Calculated properties

With r2SCAN, we obtain for TaSi2C3 (I-4m2) a mean atomic volume of 11.7 A^3/atom. With r²SCAN+rVV10, we obtain for CdGeTeO6 (P312) a mean atomic volume of 11.8 A^3/atom. With PET-OMAD-S (machine-learned potential), we obtain for LuTeH (P-6m2) a mean atomic volume of 17.9 A^3/atom. Calculations on Li5Sc3 (Cmmm) with r2SCAN yield a mean atomic volume of 21.5 A^3/atom. With LDA, we obtain for NiAuSn6 (C2/m) a mean atomic volume of 25.0 A^3/atom. With MACE-MPA-0 (machine-learned potential), we obtain for LiNaO2 (Cmmm) a mean atomic volume of 13.1 A^3/atom. Calculations on CuIn6Sb2 (P-62m) with r2SCAN yield a mean atomic volume of 25.5 A^3/atom. Calculations on Al4GaIn3N6P2 (Cm) with r2SCAN yield a mean atomic volume of 14.5 A^3/atom. Calculations on Au2InSb (P4/mmm) with PBEsol yield a mean atomic volume of 22.4 A^3/atom. With r2SCAN, we obtain for Au3InSr2Ge4 (P-4m2) a mean atomic volume of 22.1 A^3/atom. Calculations on Mn5Si (P-62m) with r2SCAN yield a mean atomic volume of 10.6 A^3/atom. With r2SCAN, we obtain for Al4RhNi (P4/mmm) a mean atomic volume of 15.7 A^3/atom. With SevenNet-l3i5 (machine-learned potential), we obtain for AuNb (Cmme) (remark: doubtful: it relaxed to a cell whose proportions differ from the given one's by over 8%) a mean atomic volume of 18.1 A^3/atom. With r2SCAN, we obtain for InBPSb (P3m1) a mean atomic volume of 21.9 A^3/atom. With PBEsol, we obtain for ZrSc2O (Cmmm) a mean atomic volume of 17.0 A^3/atom. With r2SCAN, we obtain for Rh3Ru (P4/mmm) a mean atomic volume of 13.7 A^3/atom. With r²SCAN+rVV10, we obtain for In2Ni (Fddd) a mean atomic volume of 18.0 A^3/atom. Calculations on Ga3In3PAs5 (P1) with PBEsol yield a mean atomic volume of 24.9 A^3/atom. With r²SCAN+rVV10, we obtain for Li2ZrCoCu2Al3 (Amm2) a mean atomic volume of 14.4 A^3/atom. With r2SCAN, we obtain for SrNi2In2 (C2/m) a mean atomic volume of 21.4 A^3/atom. Calculations on Ga3Ni2Ru (P4/mmm) with r²SCAN+rVV10 yield a mean atomic volume of 12.4 A^3/atom. With LDA, we obtain for ZnPb3STe3 (Amm2) a mean atomic volume of 30.4 A^3/atom. Calculations on Cd3Hg2Se2S3 (Imm2) with r2SCAN yield a mean atomic volume of 27.1 A^3/atom. With PET-OMat-S (machine-learned potential), we obtain for In3Co4Ru (P4/mmm) a mean atomic volume of 14.7 A^3/atom. With r2SCAN, we obtain for PbSn3Te2Se2 (Cmmm) a mean atomic volume of 30.6 A^3/atom. With r²SCAN+rVV10, we obtain for Rh3Cr (Pm-3m) a mean atomic volume of 13.4 A^3/atom. With MACE-MPA-0 (machine-learned potential), we obtain for Ti2TaNb3Mn6 (I4mm) a mean atomic volume of 14.1 A^3/atom. Calculations on AgScRb2F6 (R-3) with SevenNet-l3i5 (machine-learned potential) yield a mean atomic volume of 18.0 A^3/atom. Calculations on In2Lu4C3At6 (C2/m) with r²SCAN+D3(BJ) yield a mean atomic volume of 26.5 A^3/atom. With EAM (force field), we obtain for NiPd2Co6 (C2/m) a mean atomic volume of 12.1 A^3/atom. Calculations on In3Cu (P2_1/m) with PET-OMAD-S (machine-learned potential) (remark: doubtful) yield a mean atomic volume of 21.0 A^3/atom. With r2SCAN, we obtain for Ni5U (F-43m) a mean atomic volume of 12.5 A^3/atom.